1. ScSbO3 [R3m]: r2SCAN Kurtz–Perry effective second-harmonic generation coefficient d<sub>KP</sub> 5.29 pm/V, maximum SHG coefficient d for parallel pump and harmonic polarizations 6.96 pm/V, Miller's rule coefficient Δ 0.139 pm/V